{"compound": "RuMoNb2", "space_group": "P4/mmm", "method": "DFT-r2SCAN", "spectral width of the indefinite-permittivity range [eV]": 0.00, "absorptive part ε2 of the interband dielectric function averaged from 800 to 2500 nm": 52}
{"compound": "rhombohedral CsGeCl3", "space_group": "R3m", "method": "r2SCAN+rVV10", "in-plane (ab) hole effective mass [mₑ]": 0.26, "hole effective mass along [001] [mₑ]": 0.24}
{"compound": "NiSr4O6", "space_group": "R-3c", "method": "r2SCAN+U", "mean Bader atomic volume of strontium [Å³]": 16.4, "mean Bader atomic volume of nickel [Å³]": 7.1, "mean Bader atomic volume of oxygen [Å³]": 14.0}
{"compound": "Cs3Sb2N3O9F6", "space_group": "C2/c", "method": "DFT-r2SCAN", "G [GPa]": 6.4, "elastic modulus [GPa]": 17.0, "Poisson ratio": 0.32, "ρ_calc [g/cm^3]": 3.76, "bulk modulus [GPa]": 15.2, "universal anisotropy index A^U": 0.69}